Computed values

According to DFT (r2SCAN), Cu2TaAl [P4/nmm] has an E_f of -0.1 eV per atom.